First-principles data

Compound	System	Theory	Remark	Result
H-covered 4H-SiC(11-20)	reaction NH3(g) + H* → NH2* + H2(g) (exchange with a surface group; the two bonds swap partners) at a surface Si atom, 1.07 nm² cell	HSE06-D3(BJ)//r2SCAN+rVV10 with a CCSD(T) cluster correction	not checked against measurements	activation energy from the adsorbed state 2.47 eV; energy of the transition state with respect to the infinitely separated reactants 2.29 eV; reverse energy barrier from the product state before desorption 2.75 eV; overall barrier height including desorption, max(Ej − Ei) over all states i and later states j 2.47 eV
α-cristobalite SiO2(101) with a single-silanol surface concentration of 4.9 × 10¹⁴ cm⁻²	reaction O-Mg(C5H5)* + N2H4 → O-Mg(NHNH2)* + CpH (co-reactant's ligand exchange; following O-H* + MgCp2 → O-Mg(C5H5)* + CpH; the grafted Mg is bonded to one O and one OH of the surface), in-plane supercell area of 1.63 nm²	r2SCAN+rVV10	this method missed its lab check on barriers; a lower path may exist	activation energy from the adsorbed state 1.15 eV; energy of the transition state with respect to the infinitely separated reactants -0.03 eV
hydroxylated bixbyite In2O3 (111) bearing 3.4 bridging OH/nm²	reaction O-H* + SiCl4 → O-SiCl3* + HCl (first ligand exchange), in-plane supercell area of 1.78 nm²	HSE06-D3(BJ)//r2SCAN+rVV10	r2SCAN+rVV10 missed its lab check on barriers; a barrierless path may exist; a higher saddle may lie on the way; the saddle covers only a later part of the step	activation barrier (largest energy increase from a minimum to a saddle) 0.11 eV; energy of the transition state with respect to the infinitely separated reactants -1.57 eV; overall barrier height including desorption, max(Ej − Ei) over all states i and later states j 0.48 eV
bare Al(111)	reaction Ni(CO)4 → Ni(CO)3* + CO* (dissociative adsorption), 1.10 nm² cell	RPBE//r2SCAN+rVV10	r2SCAN+rVV10 missed its lab check on barriers; the saddle may be that of another motion	kinetic barrier, largest minimum-to-TS energy rise 0.16 eV; TS energy vs. separated reactants 0.96 eV; reverse activation barrier, largest minimum-to-saddle rise 0.72 eV; overall barrier height, largest energy difference between any state and a later, higher one 0.96 eV
(111) surface of silicon with every outermost atom terminated by a single hydrogen atom	etch step (*Si)SiH2F + H(g) → *Si• + SiH3F(g) (H• breaking the last Si-Si back bond), simulation cell of 1.15 nm²	r2SCAN+rVV10	this method missed its lab check on barriers; no saddle was found; semilocal DFT tends to lower or remove radicals' barriers	activation energy Ea referenced to the path's starting point 0.00 eV; maximum energy increase from any state to any later state along the reaction path, counting desorption 0.21 eV
β-Si3N4(0001) with 6.0 NH2 and 6.0 NH per nm²	etch step (*N)2(*NH)Si(OH) + HF(g) + H2O(g) → (*N)2SiF(OH)···*NH2 + H2O(g) (HF adding across the Si-N back bond (to *NH), with H2O as the proton's relay), 1.50 nm² cell	r2SCAN+rVV10	this method missed its lab check on barriers; a proton is already shared or passed in the adsorbed state	activation energy from the adsorbed state 1.38 eV
hydroxylated wurtzite ZnO(0001), with 5.6 bridging OH per nm²	reaction O-H* + InCl3 → O-InCl2* + HCl (first ligand exchange), 1.08 nm² cell	rev-vdW-DF2//r2SCAN+rVV10	r2SCAN+rVV10 missed its lab check on barriers; the polar slab has an unscreened field; the saddle may be that of another motion	activation barrier from an intermediate 2.16 eV; energy of the transition state with respect to the infinitely separated reactants -1.17 eV; reverse activation barrier from an intermediate 1.02 eV; overall barrier height including desorption, max(Ej − Ei) over all states i and later states j 2.49 eV
hydroxylated α-Al2O3 (0001) with terminal and bridging OH densities of 5.1 and 5.1 nm⁻² respectively	reaction O-H* + WF6 → O-WF5* + HF (first ligand exchange), in-plane supercell area of 1.37 nm²	rev-vdW-DF2//r2SCAN+rVV10	r2SCAN+rVV10 missed its lab check on barriers; a lower path may exist	activation energy from the adsorbed state 0.77 eV; energy of the transition state with respect to the infinitely separated reactants -0.03 eV; reverse energy barrier from the product state before desorption 1.45 eV; overall barrier height including desorption, max(Ej − Ei) over all states i and later states j 0.94 eV
Si40O70 model of amorphous SiOₓ with x = 1.75	reaction Si-Si + NH3 → Si-NH2 + H-Si of one molecule with one Si-Si bond, avg. over 3 typical bond sites	rev-vdW-DF2 on r2SCAN+rVV10 geometries	barely checked against measurements; the glass is a bond-switching model; probably about 0.2 eV too low, to judge by coupled cluster on molecules; many such bonds gave no path; at some sites the search may have missed a lower form; at some sites it includes the molecule's move from another atom, where it may react more easily	barrier height from the molecule's lowest-energy configuration adjacent to the bond 2.88 eV
(111) surface of germanium with every outermost atom terminated by a single fluorine atom	etch step (*Ge)2GeF2 + H2O(g) → (*Ge)GeF2(OH) + *GeH (H2O breaking the Ge-Ge back bond; once the site has reacted with 1 F2), simulation cell of 1.25 nm²	HSE06-D3(BJ)//r2SCAN+rVV10 with a ωB97M-V cluster correction	r2SCAN+rVV10 missed its lab check on barriers; an adsorbed atom starts beneath the surface	activation energy from the adsorbed state 1.32 eV; ETS (relative to separated reactants) 0.85 eV; backward barrier 0.69 eV
otherwise clean GaN(10-10)	reaction GaCl2* → GaCl* + Cl* (decomposition of an adsorbed fragment; the group's Cl moves to a surface N atom that is two bonds from its site, and its Ga atom bonds to a surface Ga atom that is three or more bonds from its site) at two bonded surface atoms (Ga-H and N-GaCl2), 1.32 nm² cell	RPBE//r2SCAN+rVV10	r2SCAN+rVV10 missed its lab check on barriers; a higher saddle may lie on the way; a spin crossing wasn't calculated; the surface rearranged as it relaxed	activation energy barrier (Ea) 2.52 eV; reverse activation barrier Ea(rev) 0.34 eV
H-covered Ge(001)-2×1	reaction GeH3SiH3(g) + H* → GeH3* + SiH4(g) (exchange with a surface group; the two bonds swap partners) at a surface Sn atom next to Ge, 2.56 nm² cell	HSE06-D3(BJ)//r2SCAN+rVV10	not checked against measurements	activation energy from the adsorbed state 1.77 eV; TS energy vs. separated reactants 1.24 eV; energetic span δE, max(Ej − Ei) with state j after state i, desorption included 1.77 eV
hydroxylated anatase TiO2(001), with 4.7 terminal OH per nm²	reaction O-H* + TiCp2Me2 → O-Ti(C5H5)2Me* + CH4 (first ligand exchange), 1.28 nm² cell	rev-vdW-DF2//r2SCAN+rVV10	r2SCAN+rVV10 missed its lab check on barriers	activation energy from the adsorbed state 0.17 eV; TS energy vs. separated reactants -0.47 eV; energy barrier of the reverse surface reaction, from adsorbed products 1.95 eV; energetic span δE, max(Ej − Ei) with state j after state i, desorption included 0.18 eV
Si0.5Ge0.5(100) surface with OH on the Si atom and H on the Ge atom of every dimer, on alternating sides of the dimer row	etch step (*Ge)2(*GeH)Si(OH) + H2O(g) + H2O(g) → (*Ge)2Si(OH)2 + *GeH2 + H2O(g) (H2O breaking the Si-Ge dimer bond, with a second H2O as the proton's relay), at the Si atom initially bonded to one O (1.66 Å) and three Ge (2.39, 2.39, 2.46 Å), 2.46 Å bond cleaved, 1.22 nm² surface cell	HSE06-D3(BJ)//r2SCAN+rVV10	r2SCAN+rVV10 missed its lab check on barriers; a higher saddle may lie on the way; one random arrangement of the alloy	activation energy from the adsorbed state 1.16 eV; ETS (relative to separated reactants) -0.10 eV; backward activation energy Ea,b (adsorbed products as reference) 1.08 eV
YF3 surface with (010) orientation	ligand transfer F* + HCl → Cl* + HF, which hands Cl to a top Y atom (originally bonded to 8 F), surface area of 1.66 nm² per cell	HSE06-D3(BJ)//r2SCAN+rVV10	r2SCAN+rVV10 missed its lab check on barriers; a lower path may exist	activation energy from the adsorbed state 0.49 eV; ETS relative to the separated reactants 0.02 eV; transition-state energy relative to the adsorbed products 0.37 eV
amorphous HfF4	ligand transfer F* + TiCl4 → Cl* + TiFCl3, which hands Cl to a top Hf atom (originally bonded to 6 F), surface area of 1.39 nm² per cell	r2SCAN+rVV10	this method missed its lab check on barriers; a higher saddle may lie on the way; a lower path may exist; one site of one small amorphous model	activation energy from the adsorbed state 0.16 eV; ETS relative to the separated reactants -0.76 eV; transition-state energy relative to the adsorbed products 0.05 eV
bare GaP(110)	etch step CH3Cl(g) → CH3 (on 1 P) + Cl (on 1 Ga) (CH3Cl breaking its C-Cl bond), 1.25 nm² cell	RPBE//r2SCAN+rVV10	not checked against measurements	activation energy from the adsorbed state 0.83 eV; ETS relative to the separated reactants 0.89 eV; barrier height for the reverse reaction 1.91 eV; maximum energy climb along the reaction path, from any state to a later one 0.89 eV
InP(110) surface without adsorbates	reaction TiCl4 → TiCl3* + Cl* (dissociative adsorption), A = 1.47 nm² per surface cell	rev-vdW-DF2//r2SCAN+rVV10	r2SCAN+rVV10 missed its lab check on barriers	activation energy from the adsorbed state 0.17 eV; TS energy vs. separated reactants -0.82 eV; reverse activation barrier Ea(rev) 0.23 eV; overall barrier height, largest energy difference between any state and a later, higher one 0.17 eV
clean AlN(10-10) slab	reaction AlCl3(g) → AlCl2* + Cl* (dissociative adsorption; AlCl2 goes to the N atom and Cl to the Al atom) at two top atoms that face each other across a trough (bare Al and bare N), in-plane supercell area of 1.23 nm²	RPBE//r2SCAN+rVV10	r2SCAN+rVV10 missed its lab check on barriers	activation energy from the adsorbed state 0.13 eV; energy of the transition state with respect to the infinitely separated reactants -2.70 eV; reverse activation barrier Ea,r 0.05 eV
amorphous InGaZnO4 with 6.9 OH per nm²	reaction OH* + EtSH → SEt* + H2O (surface group's replacement), 1.16 nm² cell	r2SCAN+rVV10	not checked against measurements; one patch of a glass that a learned potential made	activation energy from the adsorbed state 0.22 eV; energy of the transition state with respect to the infinitely separated reactants -0.62 eV; reverse energy barrier from the product state before desorption 0.38 eV
amorphous SiBCN with 8% H (modelled as Si28B24N54C8H10)	reaction Si-C + CH3OH → Si-OCH3 + H-C of one molecule with one Si-C bond, mean over 3 typical bonds	r2SCAN+rVV10	barely checked against measurements; the glass is a bond-switching model; this glass's gap and easiest reactions may be those of defects; probably about 0.2 eV too low, to judge by coupled cluster on molecules; many such bonds gave no path; at some sites the attacked bond doesn't fully break; at some sites it includes the molecule's move from another atom, where it may react more easily	barrier height from the molecule's lowest-energy configuration adjacent to the bond 4.22 eV
clean (111)A surface of GaAs with 2×2 reconstruction	reaction Ga(C2H5)3(g) → Ga(C2H5)2* + C2H5* (dissociative adsorption; Ga(C2H5)2 goes to the As atom and C2H5 to the Ga atom) at two bonded surface atoms (bare Ga and bare As), A = 1.66 nm² per surface cell	r2SCAN+rVV10	this method missed its lab check on barriers	activation energy from the adsorbed state 0.09 eV; TS energy vs. separated reactants -0.81 eV; reverse activation barrier Ea(rev) 0.77 eV; overall barrier height, largest energy difference between any state and a later, higher one 0.09 eV
Cl-covered Ru(10-10) (6.5 Cl atoms per nm² on the terrace)	etch step *RuOCl + *Cl → RuOCl2(g) (the Ru is an adatom, and takes Cl from the terrace), surface area of 0.92 nm² per cell	RPBE//r2SCAN+rVV10	not checked against measurements; its electronic state is in doubt; r2SCAN+rVV10's magnetism here may be an artefact; the saddle may be that of another motion	forward activation energy 0.33 eV; transition-state energy relative to the adsorbed products 0.02 eV
adsorbate-free rutile GeO2(110)	etch step *GeF + HF(g) → *GeF-F + H (on 1 O) (HF splitting its H-F bond; once the site has reacted with 1 HF), simulation cell of 1.07 nm²	RPBE//r2SCAN+rVV10	not checked against measurements; a higher saddle may lie on the way; other bonds change too; sensitive to the slab's thickness	activation energy from the adsorbed state 0.78 eV; ETS (relative to separated reactants) 0.54 eV; backward barrier 0.31 eV